We ran PBEsol + Landauer transport on the fcc Cu Σ3(111)[1-10] symmetric tilt GB (coherent twin) with B solute (interstitial, 3.01 solute atoms per nm²) (remark: the same calculation in r2SCAN missed its lab check on pure metals' clean boundaries; the solute hardly binds there; the solute's site lies off the boundary plane; may not be converged) and found that its change in specific resistance relative to the clean grain boundary is 0.182 fΩ m², its specific resistance is 0.209 fΩ m², its electron reflection coefficient R (mean) is 18.9 % and its Landauer G/A is 0.9034 ×10¹⁵ S/m².

When the C impurity in the Σ19 (116)[1-10] symmetric tilt boundary of bcc molybdenum (interstitial, 3.27 solute atoms per nm²) is calculated with r²SCAN + Landauer transport (remark: this method missed its lab check on pure metals' clean boundaries; may not be converged), the change in specific resistance relative to the clean grain boundary is 0.039 fΩ m², the specific resistance is 0.890 fΩ m², the electron reflection coefficient R (mean) is 52.5 % and the Landauer G/A is 0.5893 ×10¹⁵ S/m².

When S at the (11-21)[1-100] symmetric tilt grain boundary in hcp Ru (substituting for Ru, 1.19 solute atoms per nm²) is calculated with PBEsol + Landauer transport (remark: the same calculation in r2SCAN missed its lab check on pure metals' clean boundaries; may not be converged), the change in specific resistance relative to the clean grain boundary is 0.127 fΩ m², the specific resistance is 0.524 fΩ m², the electron reflection coefficient R (mean) is 45.0 % and the Landauer G/A is 0.8584 ×10¹⁵ S/m².